At the optB88-vdW//rev-vdW-DF2 level, the elementary step CH3NH2* + * → CH3* + NH2* on Mo(110) (remark: not checked against measurements) shows a reaction energy with each species adsorbed separately of -1.15 eV.
According to r²SCAN+rVV10, the etch step *Sn + *OH + HCl(g) → *Sn-Cl + H2O(g) (HCl turning OH into H2O) on hydroxylated rutile SnO2(110), with 4.7 terminal OH and 4.7 bridging OH per nm² (1.29 nm² cell) (remark: not checked against measurements; sensitive to the slab's thickness) has an energy of reaction between the separated reactants and the separated products of -0.39 eV and a ΔE_rxn (separated reactants → separated products, most favourable site found) of -0.39 eV.
According to HSE06-D3(BJ)//r²SCAN+rVV10, the reaction SiH3* → SiH2* + H* (decomposition of an adsorbed fragment; the group's H moves to a surface Si atom that is three or more bonds from its site, and its Si atom bonds to a surface Ge atom that is two bonds from its site) at the two atoms of one dimer (Si-SiH3 and Si-H) on otherwise clean Si0.5Ge0.5(001)-(2×1) coherently strained to Si (−2.0% strain) (2.36 nm² cell) (remark: not checked against measurements; one random arrangement of the alloy; the reference surface relaxed to a lower form) has an energy of reaction to the product, lowest-energy site found of -0.52 eV.
At the r²SCAN on HSE06 geometries level, Si-site Mn in beta-trisilicon tetranitride (charge +1, spin 1, about Cs symmetry, nucleus: Si with 4 N at 1.72 to 1.78 Å, 3.02 Å from the atom with the most spin) shows a site spin magnetisation (Voronoi-cell integration) of 0.007 electrons.
At the ωB97M-V/SMD//B3LYP-D4 level, the wet-etch step in which HF(aq) with HCl(aq) cleaves the Si-Si bond of Si(SiH3)(OH)2-SiH3 (cluster model of Si) (3 further explicit waters, etchant at 1 mol/L, its parts already together, associative path) (remark: this method missed its lab check) shows an electronic energy of the pre-reaction complex with respect to the separated reactants of -45.6 kJ/mol, a ΔEel(separated reactants → TS1, Si–F formation + H transfer) of -4.3 kJ/mol, an Eel(adduct intermediate) − Eel(separated reactants) of -19.6 kJ/mol, an electronic energy of the second transition state relative to the separated reactants (Si-Si breaks and 2 H transfers) of 11.5 kJ/mol and an electronic energy of the product complex relative to the isolated reactants of -174.9 kJ/mol.
At the hybrid DFT (HSE06) level, a Ge atom (bonded to 1 H at 1.53 Å, 1 Si at 2.34 Å and 2 Ge at 2.46 to 2.48 Å; 0.5 Å into the Si0.25Ge0.75 from the interface) in a stack of SiO2 on unstrained Si0.25Ge0.75(001) (remark: one small model of the interface; the alloy is an ordered stand-in) shows a ground-state IAO charge of Ge of -0.01 e.
At the DFT (r2SCAN) level, an O atom (bonded to 2 Ga and 1 Zn; 3.18 Å from the defect) at an O vacancy (charge 0; the missing O was bonded to 2 Ga and 1 Zn; nearest metals Zn at 1.6 Å, Ga at 1.6 Å, Ga at 2.7 Å, Zn at 3.7 Å and Ga at 3.7 Å) in amorphous Ga-Zn oxide (Ga:Zn = 1:1) (remark: such values missed their lab check; a learned potential made the glass) shows a ¹⁷O quadrupolar coupling constant C_Q of 5.65 MHz and an asymmetry parameter η of the electric field gradient tensor of 0.24.
According to DFT (r2SCAN), an O atom (bonded to 2 In and 1 Zn at 1.91 to 2.06 Å) in glassy InGaZnO4 (defect-free, quenched sample 1) (remark: such values missed their lab check; a learned potential made the glass) has a ¹⁷O quadrupolar coupling constant C_Q of 6.15 MHz and an asymmetry parameter η of the electric field gradient tensor of 0.20.
At the DFT (PBEsol) level, rock-salt BeO (stress-free, space group Fm-3m, pseudocubic axes a ≤ b ≤ c) (remark: the same calculation in r2SCAN+rVV10 missed its lab check; the rock-salt cell is probably only metastable; the soft mode is very sensitive to the pseudopotentials) shows a wavenumber of the soft transverse optical phonon polarised along a of 130 cm-1, an ω_soft (E ∥ b) of 130 cm-1, a soft-mode frequency along the c axis of 130 cm-1, a relative contribution of the soft mode to the lattice dielectric constant along a of 1, a fractional soft-mode contribution to ε_ion along b of 1 and a fraction of the c-axis ionic permittivity due to the soft mode of 1.
At the ωB97X-D3(BJ) level, gaseous RhHF2 (name: difluorohydridorhodium) shows a rhodium–hydrogen distance of 1.519 Å, a shortest central atom–ligand distance d(Rh–F) of 1.841 Å, a maximum centre-to-ligand Rh–F distance of 1.851 Å, a F–Rh–F angle of 172 deg, a smallest F–Rh–H bond angle of 87 deg and a maximum bond angle θ(F-Rh-H) of 102 deg.
At the r²SCAN-D4//ωB97X-D3(BJ) level, the gas-phase reaction e + InHBr → InBr + H⁺ + 2e (remark: not checked against measurements) shows a thermochemical threshold at 0 K of 14.55 eV.
At the rev-vdW-DF2 with spin-orbit coupling level, a 5-layer stack of WSe2 in AbA CaC AcA BaB AbA stacking (sites lettered from the bottom, anions in capitals) (remark: not checked against measurements) shows a vacuum-aligned VBM at K (upper-side vacuum) of -4.979 eV, a fraction of the VBM probability density in layer 1 from the bottom of 99 %, a fraction of the VBM probability density in layer 2 from the bottom of 1 %, a fraction of the VBM probability density in layer 3 from the bottom of 0.00 %, a fraction of the VBM probability density in layer 4 from the bottom of 0.00 % and a fraction of the VBM probability density in layer 5 from the bottom of 0.00 %.
According to LC-ωPBE-D3(BJ)/SMD//B3LYP-D4, the aqueous cleavage of the Si-O bond of Si(OH)2F-OSiH3 (a cluster model of SiO2) by acid hydrolysis with H3O⁺ (3 further explicit waters, etchant at 1 mol/L, associative path) (remark: this method missed its lab check; the change with temperature is unreliable; probably too high, as the hydronium must stay beside the bond) has a per-bond log10 TST rate (rate in s⁻¹) for 1 M etchant at T = 80 °C of -1.4 and a per-bond log10 TST rate (rate in s⁻¹) for 1 M etchant at T = 160 °C of -0.8.
According to transition-state theory on r²SCAN+rVV10, the reaction HfCl4 → HfCl3* + Cl* at a full inhibitor layer of butanethiol (bound by BuSH → C4H9S* + ½ H2; 5.7 per nm²) on bare Ru(0001) surface (1.57 nm² cell, gas at 10 Pa) (remark: not checked against measurements; from a constrained structure, not a true saddle; the inhibitors move aside, over an unknown barrier; the product can fall back, so it assumes a further step that takes 1 s; the top may be a constrained point on the way into the layer; with estimated vibrations) has a log10 of the net rate per site in s⁻¹ at 150 °C, for this reaction in the absence of competing ones of -23.7, a log10 of the net rate per site in s⁻¹ at 250 °C, for this reaction in the absence of competing ones of -21.7 and a log10 of the net rate per site in s⁻¹ at 350 °C, for this reaction in the absence of competing ones of -20.3.
At the r²SCAN on r²SCAN+rVV10 geometries level, a freestanding (211)-oriented antipolar Pbca ZrO2 thin film with a thickness of 5 cation layers (indexed on a 10.1 × 5.3 × 5.1 Å cell, at +3% biaxial strain, bare) (remark: not checked against measurements) shows a specific surface energy (mean of both faces, relative to the equally strained crystal) of 1.3 J/m^2, a total energy minus that of the strain-free bulk P21/c structure of 492.1 meV per cation, an E_rel of the parent bulk at equal strain (ref. unstrained bulk m-phase, P21/c) of 97.4 meV per cation and a magnitude of the vacuum-level offset between the two faces of 0.00 eV.
According to r²SCAN+rVV10, a surface Al atom (bonded to 6 Ni and 4 Al, and to O of the adsorbate; level with the adsorbate-free surface's top heavy atom; one of 2 alike) beside reacted H2O2 (split into 2 × OH (on Al and Ni)) on bare NiAl(110) (coverage 1.08 per nm²) (remark: other products may be lower) has an Al-Ni bond length (min) of 2.43 Å, a longest Al–Ni bond of 2.59 Å, an Al-Al bond length (min) of 2.83 Å, a length of the longest aluminum–aluminum bond of 2.94 Å and a d(Al–O_ads) of 1.97 Å.
At the HISS + one-dimensional multiphonon theory with HSE06 coupling level, Re on Hf's site in monoclinic HfO2 [P21/c] (net spin 1 μB at charge +2 and 2 μB at charge +1) (remark: the host also self-traps holes; from an extrapolated curve; such values missed their lab check badly, and real capture can be far faster) shows a hole capture cross-section σp at 300 K via direct multiphonon emission, defect charge q = +1 before capture of 2e-21 cm².
At the optB88-vdW//rev-vdW-DF2 level, dissociation of adsorbed AlCl2F into AlCl2* and F* on Al-terminated Al3Ta(110) (remark: the same calculation in rev-vdW-DF2 missed its lab check; the top lies below the separated reactants or products) shows an activation barrier relative to the adsorbed reactant of 0.69 eV and an Ea,app (from the gas-phase reactant) of -1.70 eV.
At the r²SCAN+rVV10 level, w-AlN:B with B at 8.33% of cation sites, filling adjacent (0001) cation layers successively (stress-free, Al44B4N48 cell) shows an average Bader charge per Al atom of 2.50 e, an average Bader charge per B atom of 2.20 e and an average Bader charge per N atom of -2.48 e.
At the ωB97M-V//ωB97X-D3(BJ) level, the gas-phase dissociation Ni(CNMe) → Ni + CNMe (CNMe: methyl isocyanide) (remark: not checked against measurements; unsure, as CCSD(T) disagrees; the double hybrid and the other functionals disagree) shows a ΔE_diss(0 K) of 1.23 eV.
According to ωB97M-V/SMD//B3LYP-D4, the aqueous cleavage of the Si-O bond of SiF3-OAs(OH)2 (a cluster model of arsenic-doped oxide) by acid hydrolysis with H3O⁺ (3 further explicit waters, etchant at 1 mol/L, associative path) (remark: this method missed its lab check; probably too high, as the hydronium must stay beside the bond) has an effective activation Gibbs energy at 25 °C (maximum rise above the lowest preceding minimum, reactants included) of 59.1 kJ/mol, a per-bond log10 TST rate (rate in s⁻¹) for 1 M etchant at T = 25 °C of 2.4 and a log k2 (Eyring, per bond, k2 in M⁻¹ s⁻¹, 25 °C, infinite dilution) of 2.4.
At the DFT (r2SCAN) level, Si3Ge (P-4m2) with Bi on 12.5% of the Ge sites (1.5×10²¹ cm⁻³) (ordered alloy, periodic array of neutral dopants, at the undoped r2SCAN lattice, no spin-orbit coupling) (remark: not checked against measurements; the sampled k-points may miss some valleys) shows an EF − E_CBM of the pure host at equal electron concentration with a homogeneous compensating background charge of 0.534 eV.
At the hybrid DFT (HSE06) level, Al-site Fe in wurtzite aluminium nitride [P6_3mc, no. 186] (with the pure elements as reservoirs) (remark: a hybrid suits this metal reservoir poorly; not checked against measurements) shows a formation energy with the Fermi level at midgap of 3.02 eV, a ground-state defect charge for EF − EV = Eg/2 of 0.00 e, a formation energy (charge +1, Fermi level at VBM) of 2.60 eV, a formation energy (charge 0, Fermi level at VBM) of 3.02 eV and a formation energy (charge -1, Fermi level at VBM) of 6.36 eV.
At the r²SCAN + transition-state theory with a kT/h prefactor level, a-Al2O3/a-InGaZn4O7 interface with a nearby oxygen vacancy (1.3 Å into the amorphous Al2O3 from interface 2, total charge +2, reaction: H in the O vacancy + H on a nearby anion → the vacancy + H2) (remark: one path at one site in one model; may include a change elsewhere in the stack; the reactants have a lower arrangement; not checked against measurements) shows a log10 of the forward rate constant (s⁻¹) from the ZPE-corrected barrier at 125 °C of 10.0 and a log10 of the forward rate constant (s⁻¹) from the ZPE-corrected barrier at 400 °C of 11.4.
According to r²SCAN ΔSCF, a Zn atom (neighbours O at 1.93, 1.96, 2.02 and 2.12 Å; nearest metal Zn at 3.10 Å; 2.3 Å from the defect) at an O vacancy (charge +2; the missing O was bonded to 2 In and 2 Zn; nearest metals In at 2.0 Å, Zn at 2.3 Å, Zn at 2.3 Å, In at 3.0 Å and Zn at 3.4 Å) in amorphous In-Ga-Zn-O (In:Ga:Zn = 3:1:1) (remark: not checked against measurements; a learned potential made the glass; includes a lasting rearrangement of the glass; without the cell's charged background, about 0.2 eV higher per unit of positive charge) has a Zn 2p binding energy relative to the average for zinc in the defect-free film of 0.74 eV.
At the harmonic transition-state theory on optB88-vdW//rev-vdW-DF2 level, the reaction CH3NH2* → CH3* + NH2* on Ni(111) (remark: the same calculation in rev-vdW-DF2 missed its lab check on barriers) shows a log10 k_fwd (s⁻¹) at 200 °C of -5.5, a log10 k_fwd (s⁻¹) at 300 °C of -2.2, a log10 k_fwd (s⁻¹) at 400 °C of 0.1, a log10(k_rev/s⁻¹) at 300 °C, per site at unit coverages of -2.6 and a log10 of the reaction probability per incident gas molecule at 300 °C of -9.1.
According to r²SCAN+rVV10, Y/Nb co-substituted Pca2₁ Hf0.5Zr0.5O2 (Y on 12.5% of cation sites, Nb on 12.5% of cation sites) (stress-free, one quasi-random Hf12Zr12Y4Nb4O64 cell, uniform polarization reversal with oxygen crossing the cation planes, through Pbcm) (remark: this method missed its lab check; real films switch at far lower fields) has a theoretical intrinsic coercivity from the steepest slope of the polarization-reversal path, forward of 14.6 MV/cm and an intrinsic coercive field for backward switching, from the steepest slope of the energy path of 14.9 MV/cm.
According to DD-r²SCAN, Si-site Ti in 4H-carborundum (in its lowest form at each charge) (remark: not checked against measurements) has a relaxation volume at charge -1, Fermi level at the top of the valence band of 7.6 Å^3, a relaxation volume at charge -1, Fermi level at the bottom of the conduction band of 7.1 Å^3, a dE_f/dε_∥ ((001) biaxial strain, tension positive, charge state -1, EF = E_VBM) of -216 meV/%, a strain sensitivity of the defect formation energy under [100] uniaxial tensile stress, signed minimum over orientations (q = -1, Fermi level at VBM) of -95 meV/% and a strain coefficient of the formation energy (tension positive) for uniaxial loading along [100] with free lateral relaxation, most positive over orientations, charge -1, Fermi level at EV of -68 meV/%.
According to PBE0-D3(BJ)//ωB97X-D3(BJ), the gas-phase ion-pair formation e⁻ + Ta(SH)5 → Ta(SH)4⁺ + SH⁻ + e⁻ (remark: not checked against measurements) has a thermochemical threshold at 0 K of 7.19 eV.
According to a collision-limit estimate on r²SCAN-D4//PBE0-D3(BJ) with Lindemann falloff, the gas-phase reaction BHI2 → BHI + I (remark: not checked against measurements) has a log10 of an upper bound on the rate constant in s⁻¹ at 300 °C, in 100 Pa of N2 of -17.7.
At the r²SCAN on r²SCAN+rVV10 geometries level, a C atom (in C2H5Al; bonded to 2 H, C and Al) of reacted AlEt3 (split into C2H5Al (on W) and 2 × C2H5 (on W)) on pristine W(110) (coverage 0.88 per nm²) (remark: other products may be lower; a charge-transfer final state, so the main line may lie higher) shows a Bader atomic charge q(C) in the core-hole final state, hole charge counted of -1.32 e and an adsorbate's uptake of Bader electrons in response to core ionisation (overstates the charge transfer) of 0.95.
At the transition-state theory on rev-vdW-DF2//r²SCAN+rVV10 level, the reaction [C4H9S]* + Ru(EtCp)2 → EtCp* + [C4H9S]Ru(EtCp) (Ru(EtCp)2 = bis(ethylcyclopentadienyl)ruthenium) at a full inhibitor layer of butanethiol (bound by BuSH + OH* → C4H9S* + H2O; 5.6 per nm²), less one molecule per cell, on Cu2O(100) with 5.6 bridging OH per nm² (a model of copper's native oxide) (1.43 nm² cell, gas at 10 Pa) (remark: not checked against measurements; a structure isn't fully relaxed; a surface atom is drawn up, over an unknown barrier; from a constrained structure, not a true saddle; with estimated vibrations) shows an Ea(from adsorbed state, 250 °C) in the Arrhenius rate law of 5.06 eV, a log10 of the forward rate constant from the adsorbed state (s⁻¹) at 250 °C of -34.7 and a log10 of the probability of reaction per gas-surface collision at 250 °C of -48.2.